Simulation summary

- ordered In0.75Ga0.25Te0.25S0.75 (space group Pm, monoclinic): PBEsol+D3(BJ) (remark: doubtful: it includes the strain energy of another functional's geometry) heat of formation -0.49 eV per atom
- Zr4ZnCdO (zirconium zinc cadmium oxide) (space group P-1, triclinic): HSE06 hybrid DFT heat of formation -0.89 eV per atom
- Nb-V-Ir compound NbV3Ir4 (space group I4/mmm, tetragonal): RPA@r2SCAN heat of formation -0.54 eV per atom
- Ti10BC5Si4 (space group P2/m, monoclinic): PET-MAD-S 1.6 (machine-learned potential) heat of formation -0.87 eV per atom
- InSnTe (indium tin telluride) (space group R-3m, rhombohedral): r2SCAN+D3(BJ) heat of formation -0.28 eV per atom
- Mo-W-Cr compound Mo2W6Cr (space group Immm, orthorhombic): r2SCAN meta-GGA heat of formation 0.06 eV per atom
- Ni3Ge (nickel germanide) (space group Pmmn, orthorhombic): r2SCAN meta-GGA heat of formation -0.21 eV per atom; vs expt.: Ni3Ge (Pm-3m): formation enthalpy = -117 kJ/mol, or -0.303 eV/atom
- TaMoS4 (tantalum molybdenum sulfide) (space group Pmma, orthorhombic): vdW-DF3-opt2 (remark: doubtful: it includes the strain energy of another functional's geometry) heat of formation -1.13 eV per atom
- ordered In0.5Al0.5S (space group Ima2, orthorhombic): DFT-LDA (remark: doubtful: it includes the strain energy of another functional's geometry) heat of formation -0.84 eV per atom
- Mo3VSe5Te3 (space group Pm, monoclinic): r2SCAN+D3(BJ) heat of formation -0.57 eV per atom
- NaLiZnO2 (sodium lithium zinc oxide) (space group C2/m, monoclinic): r2SCAN meta-GGA heat of formation -1.70 eV per atom
- Ca2SiTeSe3 (space group Amm2, orthorhombic): DFT (PBEsol) heat of formation -1.10 eV per atom
- Fe-Ir-Al compound Fe4IrAl5 (space group P4/mmm, tetragonal): HSE06 hybrid DFT (remark: doubtful: it includes the strain energy of another functional's geometry) heat of formation -0.18 eV per atom
- La4ZnCdAs8 (space group I-42m): r2SCAN-L (remark: doubtful: it includes the strain energy of another functional's geometry) heat of formation -1.02 eV per atom
- Pt3Se4Te2 (space group Cm, monoclinic): HSE06+D3(BJ) (remark: doubtful: it includes the strain energy of another functional's geometry) heat of formation -0.45 eV per atom
- Cs2SrSn2Se4 (cesium strontium tin selenide) (space group C2/m, monoclinic): HSE06 hybrid DFT heat of formation -1.18 eV per atom
- Fe-Pd-Cu compound FePd3Cu (space group Cmcm, orthorhombic): PET-OMat-S (machine-learned potential) heat of formation -0.12 eV per atom
- vanadium monoboride (space group Pnma, orthorhombic): optB88-vdW (remark: doubtful: it includes the strain energy of another functional's geometry) heat of formation -0.81 eV per atom; vs expt.: VB (Cmcm): formation enthalpy = -138.49 kJ/mol (298 K)
- Y-U-Bi compound Y3UBi4 (space group Pm-3m, cubic): PET-OMat-S (machine-learned potential) heat of formation -0.61 eV per atom
- HfVS2Te2 (space group P2/m, monoclinic), sheet, 1-layer: PET-OMat-S (machine-learned potential) (remark: doubtful: it includes the strain energy of another functional's geometry) heat of formation -0.83 eV per atom
- Ca4MgTe5 (calcium magnesium telluride) (space group Immm, orthorhombic): SevenNet-0 (machine-learned potential) heat of formation -1.48 eV per atom
- Ta4W5 (space group I4/mmm): r2SCAN+SOC (remark: doubtful: it includes the strain energy of another functional's geometry) heat of formation -0.07 eV per atom
- Mo-Cu compound MoCu (space group P4/mmm, tetragonal): DFT (PBEsol) heat of formation 0.22 eV per atom
- SrRu2Ge2 (strontium ruthenium germanide) (space group I4/mmm, tetragonal): DFT-LDA heat of formation -0.50 eV per atom